Simulation summary

According to r²SCAN+rVV10, cubic SrCsCl$_3$ has a density of 3.05 g/cm³, an energy above competing phases of 36 meV/atom and a cohesive energy of 4.01 eV/atom. According to r²SCAN, Na11Hg2Cd2 in C222 has a density of 3.10 g/cm³, an energy above competing phases of 10 meV/atom, a cohesive energy of 1.09 eV/atom and a states at Fermi level of 0.43 per eV per atom.